When Co₇Cu (Imm2) is calculated with LDA (remark: doubtful: it includes the strain energy of another functional's geometry), the formation energy is 0.09 eV/atom.
When Zn₄Hg₄SeSTe₆ (Cm) is calculated with LDA (remark: doubtful: it includes the strain energy of another functional's geometry), the formation energy is -0.23 eV/atom.